Simulation summary

compound, symmetry, case, theory, remark, result
Ta on Cu's site in amorphous Cu50Ta50, -, mean over sites, r²SCAN, not checked against measurements; a learned potential made the glass; some hops differ from the host atom's; only 2 sites gave a value; sites were chosen for an easy hop of the host's atom, "Eb(solute–V_Cu), neighbouring pair, positive for attraction 0.56 eV"
bare molybdenum(110), -, "reaction Hf(NMe2)4 → C8H23HfN4* + H* (by C-H scission; Hf(NMe2)4 = tetrakis(dimethylamido)hafnium) at a full inhibitor layer of ethanol (bound by EtOH → C2H5O* + ½ H2; 5.9 per nm²), 1.54 nm² cell, gas at 10 Pa", transition-state theory on optB88-vdW//r2SCAN+rVV10, not checked against measurements; an unconfirmed saddle; assumes that the H is carried off; with estimated vibrations, "log10(r_net / s⁻¹) per site at 150 °C, competing reactions neglected -16.7; log10(r_net / s⁻¹) per site at 250 °C, competing reactions neglected -14.7; log10(r_net / s⁻¹) per site at 350 °C, competing reactions neglected -13.3"
amorphous In-Zn oxide (In:Zn = 1:1), -, "Zn atom (bonded to 4 O; 2.88 Å from the defect) at interstitial H (charge -1; as a hydroxyl; nearest metals Zn at 2.4 Å, Zn at 2.6 Å, Zn at 2.7 Å, Zn at 2.7 Å and Zn at 2.9 Å)", LAK on r2SCAN geometries, "such values missed their lab check; a learned potential made the glass; it may ionize in a larger cell; metals trap two of the electrons, and in HSE06 such forms are almost never as stable as charge +1; includes a lasting rearrangement of the glass", ⁶⁷Zn C_Q -16.3 MHz
oxidation by CH3COOOH in aqueous solution of the Si–Ge bond in SiGe under native oxide (modeled as a Si(OSiH3)2(GeH3)-GeH3 cluster), -, "3 further explicit waters, etchant at 1 mol/L, multistep oxidation", ωB97M-V/SMD//B3LYP-D4, this method missed its lab check, "ΔG of the reactant complex vs. separated reactants (25 °C) 24.6 kJ mol⁻¹; free energy ΔG of the reaction intermediate referenced to infinitely separated reactants (adduct, 25 °C) 61.3 kJ mol⁻¹; Gibbs energy of the second transition state relative to the separated reactants (Ge-O forms, Si-Ge breaks, O-O breaks and 2 H transfers, 25 °C) 79.4 kJ/mol; relative Gibbs energy of the post-reaction complex (25 °C, separated reactants as zero) -454.2 kJ mol⁻¹"
α-cristobalite SiO2(101) with 4.9 Q³ silanols/nm², -, "N atom (in C7H12HfNO2; bonded to 2 C and Hf; accepting an H bond from O) of the adsorbed product of the step O-Hf(C5H5)(NMe2)2* + H2O2 → O-Hf(C5H5)(NMe2)(OOH)* + HNMe2 (earlier: HfCp(NMe2)3 binds at O-H and loses NMe2 as HNMe2), coverage 0.61 per nm²", r2SCAN on r2SCAN+rVV10 geometries, the product may have lower forms, "ground-state q_Bader(N) -1.30 e; net Bader charge of the core-ionized nitrogen atom, core-hole charge included -1.20 e; increase in the adsorbate's Bader electron population with the core hole (an overestimate of the charge transfer) 0.14"
polar orthorhombic Hf0.5Zr0.5O2 (space group 29) with cation-site La at 6.25% and compensating O vacancies on 1.56% of the O sublattice, -, "(001) film at +3% biaxial strain, one quasi-random Hf15Zr15La2O63 cell", r2SCAN+rVV10, -, average volume per cation 35.68 Å^3; mean polar displacement of the anions from their fluorite sites 0.228 angstrom; mean biaxial stress (tension positive) 10.0 GPa
rutile TiO2, P42/mnm, "Ag on Ti's site, net spin 1 μB at charge 0 and 0 μB at charge -1, in a metastable form at charge 0", HISS, "the spin is unsure; depends on the cell's size; such barriers missed their lab check, and real ones can be far lower", electron capture barrier from Marcus theory (initial charge state 0) 1.26 eV
Si-for-Al substitution at the Σ3 (112)[1-10] STGB of L1_2 Al3Sc, -, one solute atom per 1.64 nm², RPBE, not checked against measurements; the cut leaves faces that lie above the crystal's plain ones, "Δ(2γ_int) per solute atom in the Rice-Wang model, solute in the as-cleaved position (negative = embrittling) -0.15 eV"
gaseous Co(tmeda), -, name: (tetramethylethylenediamine)cobalt, PBE0-D3(BJ)//ωB97X-D3(BJ), not checked against measurements, negative-ion vertical detachment energy (ion made up of loosely held fragments) 0.85 eV
reaction TaCl* + H* → Ta* + HCl* on Si-terminated TaSi2(10-12), -, -, optB88-vdW//rev-vdW-DF2, the same calculation in rev-vdW-DF2 missed its lab check, "ETS − EIS, with the reactants adsorbed separately as the initial state 3.04 eV"
C on Sb's site in free-standing monolayer antimonene (buckled honeycomb), -, -, HSE, such values missed their lab check, donor level (+/0) above Ev -0.18 eV; donor level (+/0) below Ec 1.98 eV; defect level ε(+1/0) with respect to the vacuum level -5.42 eV; acceptor level (0/-) above Ev 1.52 eV; acceptor level (0/-) below Ec 0.28 eV; defect level ε(0/-1) with respect to the vacuum level -3.72 eV
aqueous reaction with reactants H2O2 and SiH(SiH3)2(OSiH3) and products H2O and Si(OH)(SiH3)2(OSiH3), -, "undissociated molecules at 1 mol/L in pure water, no explicit solvent", LC-ωPBE-D3(BJ)/SMD//B3LYP-D4, checked against only a few measurements, G(products) − G(reactants) at 25 °C -431.0 kJ mol⁻¹
SiMe3F adsorbed on bare Ir(111), -, "coverage 0.98 per nm², intact", vdW-DF2, the same calculation in r2SCAN+rVV10 missed its lab check, ΔE_ads (negative means binding) -0.39 eV
amorphous InGaZnO4 (cooled at 270 K/ps), -, "O atom (bonded to 1 Ga and 2 Zn; to 1 In, 1 Ga and 2 Zn without the defect; 2.60 Å from the defect) at an O vacancy holding one H (charge +1; as H on metal; the missing O was bonded to 1 In, 1 Ga and 2 Zn; nearest metals Ga at 1.9 Å, Zn at 2.4 Å, Zn at 2.5 Å, In at 2.8 Å and Ga at 3.3 Å)", LAK on r2SCAN geometries, such values missed their lab check; a learned potential made the glass, NQCC C_Q for ¹⁷O 2.42 MHz
amorphous ternary oxide containing indium and gallium in a mole ratio of 3 to 1, -, nearest metal to an H on metal at interstitial H (charge -1), HSE06 ΔSCF on r2SCAN geometries, not checked against measurements; a learned potential made the glass; some sites aren't minima in HSE06; some sites include a lasting rearrangement of the glass; most sites probably have a lower form, 1σ scatter in ΔEB(In 3d) over 13 sites where the atom is In 0.24 eV
single gas-phase pair of neutral B and O atoms, -, "lowest electronic state found, spin-unrestricted", scalar-relativistic r2SCAN, -, 2M_S at R = 0.25 Å 1; 2M_S at R = 0.3 Å 1; 2M_S at R = 0.35 Å 1; 2M_S at R = 0.4 Å 1; 2M_S at R = 0.45 Å 1; 2M_S at R = 0.5 Å 1